{"formula": "lanthanum cobalt germanide (LaCoGe3)", "sg": "I4mm, #107", "xc": "DFT (r2SCAN)", "formation energy [eV per atom]": -0.58}
{"formula": "Cu2CdGeSe3Te", "sg": "Cm", "case": "+1% uniaxial strain along [010]", "xc": "DFT (PBEsol)", "lowest optical phonon at the zone centre (negative if imaginary) [cm⁻¹]": 43.09}
{"formula": "intermetallic MgZrPdAl", "sg": "F-43m, #216", "case": "using the MgZrPdZn cell parameters", "xc": "DFT (r2SCAN)", "mean distance to the nearest neighbour [Å]": 2.822, "mean distance from the Al site to its 8 nearest neighbours [Å]": 2.822}
{"formula": "bismuth triselenide", "sg": "P21/m, #11", "case": "(100)-plane biaxial strain: -4.5%", "xc": "DFT (r2SCAN)", "static dielectric constant": 42.5, "expt.": "unstrained Bi2Se3 (R-3m): static permittivity = 113 (in the basal plane)"}